Calculated properties

HfO2 (space group Pca21), Ti on Hf's site next to interstitial O, charge -1, spin 1/2, about C1 symmetry, nucleus: Ti with 7 O at 1.86 to 2.44 Å, part of the defect, 2.96 Å from the atom with the most spin | DFT-HSE06 (remark: not checked against measurements; this charge is never the stable one; the electron may be partly the host's own) | ⁴⁷Ti quadrupolar coupling constant 39.6 MHz | nuclear quadrupole coupling asymmetry η 0.35
α-cristobalite SiO2(101) with 4.9 single silanols per nm², band of the O-H stretch of OH bonded to Si (one mode per cell) at the reacting site after the step Zr-O-H* + HfCl4 → Zr-O-HfCl3* + HCl (earlier: ZrCl4 binds at O-H and loses Cl as HCl, then H2O replaces the grafted group's Cl with OH, releasing HCl (three times)), 1.6 nm² cell | DFT-PBEsol (remark: such values missed their lab check in r2SCAN+rVV10; the product may have lower forms) | ω_harm 3650 cm⁻¹
amorphous InGaZnO_x (In/Ga/Zn molar ratio 2/3/1), O atom (bonded to 3 In and 1 Ga; 2.48 Å from the defect) at interstitial H (charge -1; as H on metal; nearest metals Ga at 1.7 Å, In at 2.2 Å, Ga at 2.8 Å, Zn at 2.9 Å and In at 3.0 Å) | LAK on r²SCAN geometries (remark: such values missed their lab check; a learned potential made the glass; usually not the lowest form at this charge; includes a lasting rearrangement of the glass; the sign means little, as η is near 1) | C_Q (e²qQ/h) of ¹⁷O -2.04 MHz
near-interface oxygen vacancy in a-La2O3/a-HfO2, 5.7 Å into the amorphous La2O3 from interface 1, at a site bonded to 4 La | DFT-HSE06 (remark: one site in one model; a metastable level; the glass itself may hold the carrier; a lower electronic state wasn't relaxed; a nearby site is lower; a lower state of another sort isn't counted; not converged with the cell's size; this method missed its lab check; includes rebonding) | vertical CTL (+1 → 0) referenced to the VBM of a-La2O3 4.81 eV | relaxation energy after the vertical transition from charge +1 to 0 0.73 eV | vertical CTL (0 → +1) referenced to the VBM of a-La2O3 3.36 eV | relaxation energy after the vertical transition from charge 0 to +1 0.72 eV | mass-weighted displacement ΔQ between charge states +1 and 0 11.0 amu^½ Å